Computed values

P42/nmc HfO2(001) on P-1 HfZrO4(001) [baddeleyite (001)]
functional: r²SCAN+rVV10
work of separation W_sep: 3.66 J/m2
shortest interatomic distance across the interface: 2.13 Å
interfacial dipole shift: 0.04 eV

bilayer ScOBr
functional: r²SCAN+rVV10
remark: this method failed a lab check: normal stiffness
normal stiffness: 38.7 GPa/nm

rhombohedral LaCuO3 (10-14) deposited on pyrochlore La2Zr2O7 (110)
functional: r²SCAN+rVV10
remark: this method failed a lab check: work of separation
work of separation W_sep: 0.86 J/m2

GaN/a-Si0.6Zr0.4O1.45N0.36 interface
functional: r²SCAN with hybrid band edges
remark: a learned potential made the glass; this method failed a lab check: barrier for electrons
conduction-band offset (insulator minus the semiconductor): 2.328 eV